YSiTe3 in P-31m, #162 by r²SCAN+rVV10 and r²SCAN → effective mass of the hole polaron 0.76 m_e
Cu2InAlTe4 in I-42m, #121 by r²SCAN+rVV10 and r²SCAN → effective mass of the hole polaron 0.50 m_e
Ba2H3I in P-3m1 by r2SCAN meta-GGA → effective mass of the hole polaron 0.80 m_e